Calculated properties

Compound  Space group  Functional  Result
Tl2PdI2Cl2  Pmm2  r²SCAN+rVV10  m_e* along b 0.49 m_e; electron effective mass along c 0.52 m_e; conduction-band effective mass along a 3.7 m_e
La₂(CN₂)₃  C2/m, No. 12  r2SCAN  electron effective mass at 3° from c* 0.44 m_e; m_e* along b 1.8 m_e; m_e* at 3° from a 2.9 m_e